crystal; symmetry; theory; remark; result
LaAu₃Al₂; Cmcm, orthorhombic; DFT-r2SCAN; -; "unscreened Drude plasma frequency ħω_p 3.45 eV; lowest unscreened intraband plasma energy over electric-field directions 3.08 eV; lowest volume plasmon energy E_p 11.16 eV; α_s (opaque sample) 43 %; T_lum (film thickness 10 nm) 24 %; width of the hyperbolic region 0.00 eV"
NiPdPt₂O₆; Cmmm, orthorhombic; DFT-HSE06; -; max abs(m) in Ni atomic spheres 1.75 μ_B
TiNbCr4; F-43m; DFT-r2SCAN; -; mean atomic volume 13.5 Å3/atom
HfRhGa5; P4/mmm; DFT-r2SCAN; -; "second-order elastic constant C11 200 GPa; second-order elastic constant C12 56.2 GPa; second-order elastic constant C13 93.7 GPa; second-order elastic constant C33 208 GPa; second-order elastic constant C44 51.0 GPa; second-order elastic constant C66 33.5 GPa"
Ni₉CuAl₂; P4/mmm, tetragonal; DFT-r2SCAN; -; "Im ε_inter at ħω = 3 eV 9.3; Im ε_inter at ħω = 5 eV 7.8"
SrIn₄S₇; Pmmn, orthorhombic; r2SCAN+rVV10; -; mean atomic volume 25.4 Å3/atom
MgMnV₄O₁₂; C2, monoclinic; r2SCAN+U; -; "number of 3d electrons per manganese atom in filled states 5.1; occupied Mn 3d band centre relative to the VBM -2.25 eV; number of 3d electrons per vanadium atom in filled states 2.9; occupied V 3d band centre relative to the VBM -4.43 eV; number of 2p electrons per oxygen atom in filled states 4.8; occupied O 2p band centre relative to the VBM -3.46 eV"
Zr6ON; P-31c; DFT-r2SCAN; -; "Im ε_inter at ħω = 0.5 eV 59; Im ε_inter at ħω = 0.75 eV 40; Im ε_inter at ħω = 1 eV 33; Im ε_inter at ħω = 1.25 eV 29; Im ε_inter at ħω = 1.5 eV 24; Im ε_inter at ħω = 2 eV 20"
Fr2SeBr4; I4/mmm; r2SCAN+rVV10 shifted to the HSE06 gap; -; "photon energy at which the direct absorption coefficient reaches 1 μm⁻¹ 3.96 eV; computed energy difference ΔE (absorption onset minus band gap) 1.04 eV; photon energy at which the direct absorption coefficient reaches 10 μm⁻¹ 4.02 eV; direct absorption coefficient at 589 nm 0.00 per μm; photovoltaic efficiency limit of a 0.5 μm film from direct optical transitions 1.0 %"
Sc₃HfNi₄; I4/mmm, tetragonal; DFT-r2SCAN; -; B_0 126 GPa
Sc8CuGa2; C2/m; DFT-r2SCAN; -; "number of 4p electrons per gallium atom in filled states 2.9; occupied Ga 4p band centre relative to E_F -2.02 eV"
Ti₃MnAl₃Ge₂; P-62m, hexagonal; DFT-r2SCAN; -; formation energy from the elements -0.43 eV/atom
Cu₃Zn₃Te₂O₁₂; I2₁3, cubic; r2SCAN+U; -; net spin moment 0.00 μB per atom
Lu₃O₂F₅; Pnma, orthorhombic; DFT-r2SCAN; -; "⟨q_Bader⟩(Lu) 2.30 e; ⟨q_Bader⟩(O) -1.40 e; ⟨q_Bader⟩(F) -0.82 e"
Rb₂KTaSe₄; I-42m, tetragonal; DFT-HSE06; -; computed band-gap energy 2.88 eV
PbPu2O6; C2/m; r2SCAN shifted to the HSE06 gap; -; "photon energy at which the direct absorption coefficient reaches 1 μm⁻¹ 3.14 eV; computed energy difference ΔE (absorption onset minus band gap) 0.10 eV; photon energy at which the direct absorption coefficient reaches 10 μm⁻¹ 3.32 eV; direct absorption coefficient at 589 nm 0.00 per μm; photovoltaic efficiency limit of a 0.5 μm film from direct optical transitions 3.2 %"
Ta₂Nb₃Mo₃; Immm, orthorhombic; DFT-r2SCAN; -; B_0 214 GPa
C16H8F3NS3; P-1; r2SCAN+rVV10; -; "effective mass of electrons at an angle of 27° to [101] 2.4 m₀; effective mass of electrons at an angle of 28° to [10−1] 4.1 m₀"
CsAsH; C2/m, monoclinic; r2SCAN+rVV10 shifted to the HSE06 gap; -; "computed energy difference ΔE (absorption onset minus band gap) 0.48 eV; photon energy at which the direct absorption coefficient reaches 10 μm⁻¹ 2.75 eV; direct absorption coefficient at 589 nm 1.9 per μm; photovoltaic efficiency limit of a 0.5 μm film from direct optical transitions 20.0 %"
SrCaCoN2; C2/m; DFT-r2SCAN; -; T_CW -810 K
La₂CoB₁₀; Pbam, orthorhombic; DFT-r2SCAN; -; "color coordinate L* 68; colour parameter a* -1; yellowness (b*) 1; C* (CIELAB color) 1"
MgAlC; R-3m, rhombohedral; r2SCAN+rVV10; metallic, and in good metals electrons carry most of the heat; "K/μ 2.16; longitudinal speed of sound 7.99 km s⁻¹; shear-wave speed c_s 4.28 km s⁻¹; mean sound speed 4.78 km s⁻¹; Debye temperature T_D 595 K; κ_min 1.6 W/(m·K)"
InCrSbF6; P1; r2SCAN+U+rVV10; -; "effective hole mass in the layer plane 4.5 m₀; effective hole mass for density of states calculations 2.8 m₀; effective density of states in the valence band at 300 K 1.1e+20 cm⁻³; energy separation to the next valence band of the same spin 0.47 eV; absolute VBM↑–VBM↓ separation 0.72 eV"
ZrH2Po; R3m; DFT-r2SCAN; -; "E_above_hull 6 meV/atom; E_coh per atom 3.65 eV/atom; density ρ 8.30 g/cm3; ΔH_f (incl. SOC) -0.476 eV/atom"
La₃RhSn; Amm2, orthorhombic; DFT-r2SCAN; -; net spin magnetisation including spin-orbit coupling 0.23 μB per formula unit
Sr₂Mg₃Zn₆; Cmmm, orthorhombic; DFT-r2SCAN; -; "intensity reflection coefficient at 450 nm 66 %; intensity reflection coefficient at 550 nm 70 %; intensity reflection coefficient at 633 nm 75 %; intensity reflection coefficient at 650 nm 76 %"
Ti₄InC₂Se; P-6m2, hexagonal; DFT-r2SCAN; -; ρ × λ (worst axis) 53.8 ×10⁻¹⁶ Ω m²
RbAuH₄; C2/c, monoclinic; DFT-r2SCAN; -; VB1–VB2 splitting 0.14 eV
Ni₂Rh₉Ir; P4/mmm, tetragonal; DFT-r2SCAN; -; mean atomic volume 13.4 Å3/atom
SrAu₃Al₃; Pmmn, orthorhombic; DFT-r2SCAN; -; "principal EFG component V_zz at the Sr site -1.69 ×10²¹ V/m²; η of the EFG at Sr 0.93; Sr quadrupolar coupling constant C_Q (absolute value) 12.4 MHz; max. NQR freq. (Sr) 1.92 MHz"
SrCu₂Al₃; Cmcm, orthorhombic; DFT-r2SCAN; -; "NN Cu–Al separation 2.48 Å; NN Sr–Al separation 3.31 Å"
Sc3Pt2Au3; P-62m; DFT-r2SCAN; -; "Re ε_r at 633 nm wavelength -2.1; imaginary permittivity ε″ at 633 nm 17"